DFT results

[SevenNet-0 (machine-learned potential)] Mg2Ge2P3As (Pm), uniaxial strain ∥ [001]: -3%, transverse dimensions constant: elastic strain energy = 4.971 meV atom⁻¹, uniaxial normal stress (compression negative) = -2.276 GPa
[PBEsol] Cd7Se3Te4 (R3m), +3.6% shear, axes [1-100] and [0001]: elastic strain energy = 1.620 meV atom⁻¹, shear stress component = 0.458 GPa